Simulation summary

* AlMg₂Rh₅Si₂ in P4/mbm: r2SCAN density of states at the Fermi energy 0.24 per eV per atom
* As₂CoHf₂ in P6₃/mmc: r2SCAN density of states at the Fermi energy 0.26 per eV per atom
* Ca2PdZn4Ga3 in P-4m2: r2SCAN density of states at the Fermi energy 0.36 per eV per atom
* NiPtY₆ in Pmc2₁: r2SCAN density of states at the Fermi energy 0.91 per eV per atom
* C₂InSeZr₄ in P-6m2: r2SCAN density of states at the Fermi energy 0.18 per eV per atom
* MgPd3Au2 in Cmmm: r2SCAN density of states at the Fermi energy 0.25 per eV per atom
* Ag₂AlCa in Pnma: r2SCAN density of states at the Fermi energy 0.32 per eV per atom
* La₂PtRh₄Sb₃ in P-4m2: r2SCAN density of states at the Fermi energy 0.54 per eV per atom
* CuMnSe₄Sn in Imma: r2SCAN density of states at the Fermi energy 0.28 per eV per atom
* Cu₂La₃P₄Zn₂ in P-3m1: r2SCAN density of states at the Fermi energy 0.66 per eV per atom
* AlBiS in C2/m: r2SCAN+rVV10 density of states at the Fermi energy 0.074 per eV per atom
* CeCuHP in P-3m1: r2SCAN density of states at the Fermi energy 0.29 per eV per atom
* NiRh3Ga2 in P4/mmm: r2SCAN density of states at the Fermi energy 0.43 per eV per atom
* PdPtSb in P4/nmm: r2SCAN density of states at the Fermi energy 0.69 per eV per atom
* Ba₂Ir₃PtSb₄ in P-4m2: r2SCAN density of states at the Fermi energy 0.51 per eV per atom
* AlLu₃Ni₈ in P6₃/mmc: r2SCAN density of states at the Fermi energy 0.72 per eV per atom